{"compound": "YPd2Al3", "space_group": "P6/mmm", "system": "+1.5% biaxial strain in the (10-10) plane", "method": "r²SCAN+SOC", "volume per atom [A^3/atom]": 18}
{"compound": "Ru2PtAl3", "space_group": "Cmmm", "system": "at 1.5 GPa", "method": "hybrid DFT (HSE06)", "lowest optical phonon frequency at Γ (imaginary shown as negative) [1/cm]": 114.5}
{"compound": "potassium sulfide (K2S)", "space_group": "P4_2/mnm", "method": "r²SCAN+rVV10", "remark": "doubtful: it includes the strain energy of another functional's geometry", "E_form [eV per atom]": -1.2, "lab value": "K2S (Fm-3m): formation enthalpy -380.7 kJ/mol (298 K)"}
{"compound": "Mg3Pt3Ge", "space_group": "R-3m", "system": "on the lattice of Mg3Rh3Ge", "method": "DFT (r2SCAN)", "average DOS within approximately ±0.2 eV of the Fermi level [states/eV per atom]": 0.363}
{"compound": "GaAlSb2", "space_group": "R3m", "method": "r²SCAN+rVV10+SOC", "volume per atom [A^3/atom]": 29}
{"compound": "TiNbSi2", "space_group": "Pmc2_1", "method": "DFT (r2SCAN)", "bulk resistivity at room temperature [micro-ohm cm]": 35}
{"compound": "Ga4Al2As3P3", "space_group": "P3m1", "method": "HISS", "theoretical lowest direct band-gap energy E_dir [eV]": 2.230, "hole eff. mass (directional harmonic avg.) [m₀]": 0.282}
{"compound": "NbNi5", "space_group": "F-43m", "method": "r²SCAN+rVV10", "average DOS within approximately ±0.2 eV of the Fermi level [states/eV per atom]": 0.724}